PBEsol run on Co₂MnZn₃ (Cmmm) finished: atomic volume = 12.0 Å^3/atom